Simulation summary

crystal & method & result \\
\hline
C2/c Bi2Ti4O11(100) on I-4 ZnGa2Se4(001) & r2SCAN+rVV10 & shortest distance across the interface 1.86 angstrom \\
Fm-3m CoSi2(111) on I41/amd NbBO4(100) & r2SCAN+rVV10 & shortest distance across the interface 1.71 angstrom; interface dipole (ID) 0.184 eV \\
InP(100) with a BaZrN$_2$(001) overlayer & r2SCAN+rVV10 & shortest distance across the interface 1.72 angstrom \\
ScVO$_4$(100) with a Pd$_2$B(110) overlayer & r2SCAN+rVV10 & shortest distance across the interface 2.18 angstrom; interface dipole (ID) -0.603 eV \\
Si(111) with a Sr$_4$As$_2$O(001) overlayer, fit 2 & r2SCAN+rVV10 & shortest distance across the interface 2.59 angstrom \\
rhombohedral LaAlO$_3$(10-14) with an IrO$_2$(100) overlayer & r2SCAN+rVV10 & shortest distance across the interface 1.90 angstrom; interface dipole (ID) 1.32 eV \\
trigonal SiO$_2$(10-10) with a SrMg$_2$Sb$_2$(0001) overlayer & r2SCAN+rVV10 & shortest distance across the interface 1.88 angstrom \\
TaBO$_4$(110) with a ScGe$_2$(010) overlayer & r2SCAN+rVV10 & shortest distance across the interface 1.99 angstrom; interface dipole (ID) -2.05 eV \\
Pm-3m ZrRh3(100) on Pca21 Bi2MoO6(110) & r2SCAN+rVV10 & shortest distance across the interface 2.06 angstrom; interface dipole (ID) 0.339 eV \\
Cs$_2$ZrCl$_6$(100) with a TiN(100) overlayer & r2SCAN+rVV10 & shortest distance across the interface 3.12 angstrom; interface dipole (ID) 0.473 eV \\
rhombohedral LaAlO$_3$(01-12) with an Al(110) overlayer, fit 3 & r2SCAN+rVV10 & shortest distance across the interface 1.75 angstrom \\
Lu$_2$Si$_2$O$_7$(010) with a ZrN(100) overlayer, fit 2 & r2SCAN+rVV10 & shortest distance across the interface 2.26 angstrom; interface dipole (ID) 0.874 eV \\
Fm-3m TaC(100) on P2/c ScNbO4(010) & r2SCAN+rVV10 & shortest distance across the interface 2.17 angstrom; interface dipole (ID) 0.225 eV \\
MgCl$_2$(0001) with an Ag(111) overlayer & r2SCAN+rVV10 & shortest distance across the interface 3.23 angstrom; interface dipole (ID) 0.716 eV \\
InGaN$_2$(100) [wurtzite (11-20)] with a Ti$_3$AlC$_2$(0001) overlayer & r2SCAN+rVV10 & shortest distance across the interface 1.95 angstrom; interface dipole (ID) 1.18 eV \\
Cmcm Nb2B3(010) on R-3m Ba2NF(0001) & r2SCAN+rVV10 & shortest distance across the interface 2.10 angstrom; interface dipole (ID) 1.86 eV \\
bixbyite-type Pr$_2$O$_3$(110) with a Tb(0001) overlayer, fit 2 & r2SCAN+rVV10 & shortest distance across the interface 2.13 angstrom; interface dipole (ID) 2.23 eV \\
MgO(100) with a LaS(100) overlayer, fit 2 & r2SCAN+rVV10 & shortest distance across the interface 2.68 angstrom; interface dipole (ID) 0.179 eV \\
K$_2$Se(110) with a Cu(110) overlayer, fit 3 & r2SCAN+rVV10 & shortest distance across the interface 2.54 angstrom; interface dipole (ID) 2.47 eV \\
Ba$_2$ZrO$_4$(001) with a Tb(10-10) overlayer & r2SCAN+rVV10 & shortest distance across the interface 2.19 angstrom; interface dipole (ID) 2.99 eV \\
Fm-3m Au(111) on Fd-3m MgIn2S4(100) & r2SCAN+rVV10 & shortest distance across the interface 2.36 angstrom; interface dipole (ID) -0.0581 eV \\
ZnSnAs$_2$(100) with a V$_3$B$_2$(100) overlayer & r2SCAN+rVV10 & shortest distance across the interface 2.17 angstrom; interface dipole (ID) -0.191 eV \\
ferroelectric orthorhombic HfO$_2$(110) with a Mg(10-11) overlayer & r2SCAN+rVV10 & shortest distance across the interface 1.97 angstrom; interface dipole (ID) 1.18 eV \\
LiZnN(110) with a Fe$_2$B(101) overlayer & r2SCAN+rVV10 & shortest distance across the interface 1.87 angstrom; interface dipole (ID) 1.19 eV \\
Bi$_4$Si$_3$O$_{12}$(110) with a TaB$_2$(10-11) overlayer & r2SCAN+rVV10 & shortest distance across the interface 1.50 angstrom; interface dipole (ID) 0.149 eV \\
BiFeO$_3$(11-20) with an Al(110) overlayer & r2SCAN+rVV10 & shortest distance across the interface 1.76 angstrom \\
La$_2$SiO$_5$(10-1) with a BaMoO$_3$(100) overlayer & r2SCAN+rVV10 & shortest distance across the interface 2.07 angstrom; interface dipole (ID) 0.0769 eV \\
NaNO$_3$(0001) with an Au(111) overlayer & r2SCAN+rVV10 & shortest distance across the interface 2.74 angstrom; interface dipole (ID) 0.916 eV \\
AgInTe$_2$(110) with a LaMg$_3$(110) overlayer & r2SCAN+rVV10 & shortest distance across the interface 2.76 angstrom; interface dipole (ID) -0.865 eV \\
ferroelectric orthorhombic HfO$_2$(100) with a TaSe$_3$(001) overlayer, fit 2 & r2SCAN+rVV10 & shortest distance across the interface 2.52 angstrom; interface dipole (ID) 0.212 eV \\
hexagonal Si$_3$N$_4$(0001) with a Pt(111) overlayer & r2SCAN+rVV10 & shortest distance across the interface 2.07 angstrom; interface dipole (ID) 0.0636 eV \\
zinc-blende BN(111)B with a TaO$_2$(100) overlayer, fit 2 & r2SCAN+rVV10 & shortest distance across the interface 1.36 angstrom; interface dipole (ID) -0.708 eV \\